## triclinic Y15Ag16GaSe32 (P1)
DFT-HSE06 results
net magnetization: 0.00 μB/atom

## rhombohedral MgZr(BO3)2 (R-3)
r²SCAN+rVV10 results
net magnetization: 0.00 μB/atom